{"formula": "PrIrGe", "sg": "#129", "xc": "r2SCAN", "formation energy [eV per atom]": -0.86}
{"formula": "PbFCl-type SrBrF", "xc": "r2SCAN", "formation energy [eV per atom]": -3.39}
{"formula": "MoN2", "sg": "P-6m2", "xc": "r2SCAN+rVV10", "formation energy [eV per atom]": -0.48}
{"formula": "BaIn2SiSe6", "sg": "#97", "xc": "r2SCAN+rVV10", "formation energy [eV per atom]": -0.97}
{"formula": "half-Heusler LiMgSb", "sg": "#216", "xc": "r2SCAN", "formation energy [eV per atom]": -0.70}
{"formula": "RbIrSn4", "sg": "I4/mcm", "xc": "PBE", "formation energy [eV per atom]": -0.23}
{"formula": "Ca5Pd2Sb", "sg": "I4/mcm", "xc": "r2SCAN", "formation energy [eV per atom]": -0.77}
{"formula": "CuBe2O2F", "sg": "#166", "xc": "r2SCAN", "formation energy [eV per atom]": -2.47}
{"formula": "HP-Bi2O3", "sg": "#159", "xc": "r2SCAN", "formation energy [eV per atom]": -1.25, "expt.": "Bi2O3 (P21/c): formation enthalpy -138 kcal/mol (298 K)"}
{"formula": "Nb4WTe2S2", "sg": "Cm", "xc": "r2SCAN+rVV10", "formation energy [eV per atom]": -0.56}
{"formula": "LaCuI4", "sg": "#88", "xc": "r2SCAN", "formation energy [eV per atom]": -1.20}
{"formula": "BPS4", "sg": "#23", "xc": "r2SCAN+rVV10", "formation energy [eV per atom]": -0.35}